First-principles data

rev-vdW-DF2//r2SCAN+rVV10 run on α-cristobalite SiO₂(101) with 4.9 single Si-OH groups per nm², reaction O-Zr(C5H5)(NMe2)2* + H2O + H2O → O-Zr(C5H5)(NMe2)(OH)* + HNMe2 + H2O (co-reactant's ligand exchange; following O-H* + ZrCp(NMe2)3 → O-Zr(C5H5)(NMe2)2* + HNMe2; the grafted Zr is bonded to one O of the surface), 1.63 nm² cell (remark: not checked against measurements) finished: co-adsorption energy of both molecules before reaction, negative if bound = -1.27 eV, reaction energy from separated reactants to separated products = -0.48 eV, energy of the separated products relative to the separated reactants, at the best site found = -0.51 eV, E(adsorbed products) − E(separated reactants), before desorption = -1.33 eV, ΔE_des for release of both gas-phase products = 0.85 eV
optB88-vdW//rev-vdW-DF2 run on CH₃CH(CH₃)NCCHNC(C)CH₃ adsorbed on the Al/Co-terminated CoAl(110) surface (remark: the same calculation in rev-vdW-DF2 missed its lab check) finished: E_form (ref. CH₄(g), NH₃(g), H₂(g)) = 7.07 eV